DFT results

formula, space group, case, method, result, lab value
antifluorite sodium oxide, -, -, r2SCAN meta-GGA, lattice constant a 5.498 Å, "a = 5.55 Å (fluorite, X-ray diffraction)"
HfZrN₂, "P-6m2, No. 187", "substitutional oxygen impurity at the nitrogen site (ON), under -1.2% of biaxial strain in the (0001) plane, 12.5% O", DFT (PBEsol), density of states within about 0.4 eV of the Fermi level 0.286 states/eV per atom, -